DFT results

1. low-density a-InGaZnO4 (ρ = 5.53 g/cm³), In atom (bonded to 5 O; 3.88 Å from the defect) at an O vacancy holding one H (charge +1; as H on metal; the missing O was bonded to 3 Ga and 1 Zn; nearest metals Ga at 2.1 Å, Zn at 2.2 Å, Ga at 2.4 Å, Ga at 2.5 Å and Ga at 3.1 Å): LAK on r2SCAN geometries (remark: such values missed their lab check, which had only other elements; a learned potential made the glass; the structure isn't a minimum in HSE06) ¹¹⁵In quadrupole coupling C_Q (eQV_zz/h) 67 MHz